DFT results

tetragonal LuIn2Al (P4/mmm, no. 123); HSE06; atomic volume 22.2 A^3/atom
rhombohedral InGa3Ge4O14 (R-3m, no. 166); rev-vdW-DF2 (remark: doubtful: it includes the strain energy of another functional's geometry); E_mix (ref. In2Ge2O7 and Ga2Ge2O7, both Fd-3m) -1.660 meV atom⁻¹
Bi2S2Se (Immm); WC; atomic volume 30.5 A^3/atom
tetragonal MgZnTe2 (I-42d, no. 122), (110) plane strained biaxially by +1%, remaining dimensions unchanged; HSE06; computed E_gap 2.57 eV
trigonal Al3NPAs (P3m1, no. 156), -1% uniaxial strain parallel to [1-100]; PBEsol; atomic volume 17.5 A^3/atom
tetragonal RuPdNi2Si8 (P4/mmm, no. 123); PBEsol (remark: doubtful); density of states within about 0.4 eV of the Fermi energy 0.249 states/eV per atom
Sc2InN3 (P-3m1); HSE06; computed E_gap 2.11 eV
CaRh2GaSi (I4mm), at 10 GPa; PET-OMat-S (machine-learned potential); lowest zone-centre optic mode frequency (negative when imaginary) 159.5 1/cm
tetragonal AgZnAsO4 (I-4, no. 82), +0.75% (001) biaxial strain; PBEsol; εs 8.7
orthorhombic KAu2PSe4 (I222, no. 23); PBEsol (remark: without LO-TO splitting); highest phonon wavenumber at q = 0 (without LO–TO splitting) 406 1/cm
CdYAsSe (R3m); vdW-DF-cx (remark: without LO-TO splitting); highest phonon wavenumber at q = 0 (without LO–TO splitting) 220 1/cm
monoclinic InGa2Al3As4Sb2 (Cm, no. 8), +3% uniaxial strain parallel to [100]; PBEsol; elastic strain energy 6.032 meV atom⁻¹; stress along the uniaxial loading direction (positive for tension) 2.521 GPa